First-principles data

With r²SCAN+rVV10, we obtain for R-3m Sr2NBr(10-14) on P63/m Si3N4(10-10) a work of separation of 1.90 J/m², a shortest distance across of 1.69 Å and an interface dipole of -2.19 eV.

Calculations on LiF(100) on BaO(100) with r²SCAN+rVV10 yield a work of separation of 0.647 J/m², a shortest distance across of 2.02 Å and an interface dipole of 0.995 eV.

With r²SCAN+rVV10, we obtain for KCl(110) on CsICl2(10-11) a work of separation of 0.263 J/m², a shortest distance across of 2.61 Å and an interface dipole of -2.06 eV.

Calculations on P63mc PbI2(0001) on R3m MoS2(0001) with r²SCAN+rVV10 yield a work of separation of 0.207 J/m², a shortest distance across of 3.67 Å and an interface dipole of -0.0693 eV.

Calculations on BaSnO3(100) on ZnSe(100), lattice match 2 with r²SCAN+rVV10 yield a work of separation of 1.11 J/m², a shortest distance across of 2.13 Å and an interface dipole of -0.844 eV.

With r²SCAN+rVV10, we obtain for cubic ZnS(110) on La2Si2O7(011) a work of separation of 0.854 J/m², a shortest distance across of 1.98 Å and an interface dipole of 2.74 eV.

Calculations on CaSe(100) on monoclinic ZrO2(111) with r²SCAN+rVV10 yield a work of separation of 0.769 J/m², a shortest distance across of 2.24 Å and an interface dipole of -0.310 eV.

With r²SCAN+rVV10, we obtain for TaS2(0001) on ZrSi2(001), lattice match 2 a work of separation of 1.11 J/m², a shortest distance across of 2.30 Å and a contact potential of 1.69 eV.

With r²SCAN+rVV10, we obtain for TiSi(110) on Ba2ZnBi2(010) (remark: this method failed a lab check: work of separation) a work of separation of 0.936 J/m².

With r²SCAN+rVV10, we obtain for PbClF(001) on orthorhombic perovskite BaTiO3(010), lattice match 3 a work of separation of 0.845 J/m², a shortest distance across of 2.43 Å and an interface dipole of 0.824 eV.

With r²SCAN+rVV10, we obtain for MgBr2(0001) on InGaZnO4(11-20) a work of separation of 0.263 J/m², a shortest distance across of 3.07 Å and an interface dipole of -0.253 eV.

With r²SCAN+rVV10, we obtain for Fm-3m PbF2(111) on F-43m GaAs(111)A, fit 3 a work of separation of 0.658 J/m², a shortest distance across of 2.12 Å and an interface dipole of -0.568 eV.